SnNiTe4 (P2/m, monoclinic), 119Sn Mössbauer spectrum / r2SCAN+rVV10 / Sn isomer shift δ (vs. CaSnO3 or SnO2) 2.25 mm/s / tin quadrupole splitting Δ 0.28 mm/s / zz component of the Sn electric-field-gradient tensor in its principal axis system -3.28 ×10²¹ V/m² / Sn-site field-gradient asymmetry parameter 0.42
SnHCl3 (P21/c), 119Sn Mössbauer spectrum / r2SCAN+rVV10 / Sn isomer shift δ (vs. CaSnO3 or SnO2) 3.84 mm/s / tin quadrupole splitting Δ 1.10 mm/s / zz component of the Sn electric-field-gradient tensor in its principal axis system -13.2 ×10²¹ V/m² / Sn-site field-gradient asymmetry parameter 0.23
SnAu2Sc3 (Cmmm, orthorhombic), 119Sn Mössbauer spectrum / DFT-r2SCAN / Sn isomer shift δ (vs. CaSnO3 or SnO2) 1.95 mm/s / tin quadrupole splitting Δ 0.57 mm/s / zz component of the Sn electric-field-gradient tensor in its principal axis system -6.09 ×10²¹ V/m² / Sn-site field-gradient asymmetry parameter 0.92
SnCo2Y2SiC (Cm, monoclinic), 119Sn Mössbauer spectrum / DFT-r2SCAN / Sn isomer shift δ (vs. CaSnO3 or SnO2) 1.76 mm/s / tin quadrupole splitting Δ -0.89 mm/s / zz component of the Sn electric-field-gradient tensor in its principal axis system 10.8 ×10²¹ V/m² / Sn-site field-gradient asymmetry parameter 0.11
SnPuCsSe3 (P2_1/m, monoclinic), 119Sn Mössbauer spectrum / r2SCAN+rVV10 / Sn isomer shift δ (vs. CaSnO3 or SnO2) 2.85 mm/s / tin quadrupole splitting Δ 0.98 mm/s / zz component of the Sn electric-field-gradient tensor in its principal axis system -11.8 ×10²¹ V/m² / Sn-site field-gradient asymmetry parameter 0.16
Mg4Au2Sn (R-3m), 119Sn Mössbauer spectrum / DFT-r2SCAN / Sn isomer shift δ (vs. CaSnO3 or SnO2) 2.31 mm/s / tin quadrupole splitting Δ -0.75 mm/s / zz component of the Sn electric-field-gradient tensor in its principal axis system 8.99 ×10²¹ V/m² / Sn-site field-gradient asymmetry parameter 0.00
SnSb2O3Br2 (P21/m), 119Sn Mössbauer spectrum / r2SCAN+rVV10 / Sn isomer shift δ (vs. CaSnO3 or SnO2) 3.35 mm/s / tin quadrupole splitting Δ 1.67 mm/s / zz component of the Sn electric-field-gradient tensor in its principal axis system -19.6 ×10²¹ V/m² / Sn-site field-gradient asymmetry parameter 0.43
SnRhLa (C2/m, monoclinic), 119Sn Mössbauer spectrum / DFT-r2SCAN / Sn isomer shift δ (vs. CaSnO3 or SnO2) 1.81 mm/s / tin quadrupole splitting Δ 1.45 mm/s / zz component of the Sn electric-field-gradient tensor in its principal axis system -16.0 ×10²¹ V/m² / Sn-site field-gradient asymmetry parameter 0.75